First-principles data

An F atom (in F6Mo; bonded to Mo, and to Zn of the surface; one of 3 alike) of reacted MoF6 (turned into F6MoO (with O from the slab, on Zn)) on hydroxylated wurtzite-phase ZnO(10-10) carrying 3.0 terminal and 3.0 bridging OH with 3.0 co-adsorbed H2O per nm² (coverage 0.75 × 10¹⁴ cm⁻²) was studied in r2SCAN ΔSCF on r2SCAN+rVV10 geometries (remark: not checked against measurements; other products may be lower), where its core-level F 1s binding-energy shift (relative to F bonded to Mo in gaseous MoF6) equals -4.15 eV, its initial-state part of the F 1s shift (relative to F bonded to Mo in gaseous MoF6) equals -3.06 eV and its final-state (screening) part of the F 1s shift (relative to F bonded to Mo in gaseous MoF6) equals -1.09 eV. An F atom (in F4Mo; bonded to Mo, and to Ti of the surface) of reacted MoF6 (split into F4MoO (with O from the slab, on O and Ti) and 2 × F (on Ti)) on clean rutile-TiO2(110) slab (coverage 0.87 × 10¹⁴ cm⁻²) was studied in HSE06 ΔSCF on r2SCAN+rVV10 geometries (remark: not checked against measurements; other products may be lower), where its core-level F 1s binding-energy shift (relative to F bonded to Mo in gaseous MoF6) equals -2.75 eV.